DFT results

Compound	Symmetry	Case	Theory	Remark	Result
ordered Sc0.75In0.25N	Fmmm	substitutional C on the N site (site 2 of 3), 1-in-16 replacement	GGA-PBE	doubtful	net spin moment of the cell 0.185 μB; largest spin moment on one atom 0.067 μB
AgAl	Pmmn	under -1.2% of biaxial strain in the (010) plane	r²SCAN	-	density of states within about 0.4 eV of the Fermi level 0.254 states/eV per atom